Compound & Symmetry & System & experiment & Theory & Result \\
\hline
Pd2AuAgSn4 & #10 & neutral Au-on-Sn antisite (Au_{Sn}) (next to 1 Ag, 2 Au and 3 Pd), 32-atom cell & - & PBEsol & density of states within about 0.4 eV of the Fermi level 0.413 states/eV per atom \\
Hf4CuZn & #123 & Ni incorporated on the Cu sublattice (Ni_{Cu}), 1 in 4 & - & r²SCAN & lattice constant a 3.173 Å; lattice constant c 11.23 Å; mean distance from the doped site to its 12 nearest neighbours 2.925 Å; change in volume per atom -0.595 % \\
Hf3IrAu2Al3 & #189 & (10-10) surface plane, 11.6 Å film & - & HISS & theoretical band gap 0.00 eV \\
cadmium diarsenide (CdAs2) & #92 & (001) surface plane, 20.6 Å film & bulk CdAs2 (I4122): band gap 1.0 eV (approximate value, crystalline) & WC & theoretical band gap 0.89 eV \\